Simulation summary

Formula; System; Method; Remark; Result
Ge; manganese substitutional, μ_tot(q = -1) = 4 μB, μ_tot(q = -2) = 5 μB; DD-r2SCAN; such values missed their lab check; "vertical emission energy for recombination of a conduction band electron with the defect in charge state -1 0.23 eV; vertical optical transition energy for electron ionization at q = -2 0.34 eV; vertical photoluminescence energy for hole capture at charge -2 0.37 eV; vertical photoionization energy for hole emission from charge state -1 0.47 eV"
monoclinic HfO2; substitutional carbon on the oxygen site paired with substitutional carbon on the oxygen site, charge -1, spin 1/2, on the O site with 4 Hf at a mean 2.20 Å and the O site with 3 Hf at a mean 2.08 Å, about C1 symmetry, nucleus: C with 1 C at 1.47 Å and 4 Hf at 2.12 to 2.35 Å, part of the defect, 1.47 Å from the atom with the most spin; r2SCAN on HSE06 geometries; in a test radical the isotropic part was over 25% off the all-electron value; "A_iso(¹³C) 9.76 MHz; dipolar ¹³C hyperfine coupling constant T (A∥ = a_iso + 2T) 16.9 MHz"
HCl adsorbed on Si-terminated ZrSi2(021) (axes c < a < b); -; rev-vdW-DF2; some starts fell apart, so it may be short-lived; "ΔZPE of adsorption 0.04 eV; Bader charge on the adsorbate (net) -0.06 e; ΔWF on adsorption, 0.92 nm² per adsorbate -0.45 eV; wavenumber of the stiffest harmonic adsorbate mode 2582 1/cm"
free-standing monolayer 1H-WSe2 with one Se vacancy in the upper face; in a periodic sheet of 80 atoms; HSE06-D3(BJ) on r2SCAN+rVV10 geometries; -; calculated gap between the filled and empty levels at Γ 1.74 eV